DFT results

formula  case  method  remark  energy of the heaped or upright form relative to the flat-lying form [eV]
supported Bi_5 cluster on bare β-phase Si$_{3}$N$_{4}$(0001)  unreacted on the surface  r2SCAN+rVV10  this method missed its lab check; the surface is metastable, as it has a lower form  0.47